Calculated properties

PBEsol run on Co1 Ni14 Pd1 (space group Amm2), point defect Vac_Ni^{0} (site 3 of 7), 48-atom cell finished: density of states within about 0.4 eV of the Fermi level = 1.493 states/eV per atom, spin polarisation near the Fermi level = -67.59 %, largest spin moment on one atom = 1.829 μB